Task: estimate the GFN1-xTB (tight binding) result for Ag2BrI [C2/m] (+2.4% shear strain between [010] and [100]).
Answer: computed minimum vertical band gap 1.688 eV

Task: estimate the PBEsol result for a sheet of CoMoS2Se2 (+1.5% uniaxial strain in its plane, at right angles to a shortest lattice vector).
Answer: E_vac − E_F 4.98 eV

Task: estimate the PET-OMat-S (machine-learned potential) result for CuNi [#187].
Answer: energy relative to the P4/mmm phase -15.04 meV atom⁻¹

Q: What does LDA give for Sn2Zn2S3Se [#6] (remark: doubtful)?
A: The electronic density of states near the Fermi level (within about 0.2 eV) is 0.097 states/eV per atom.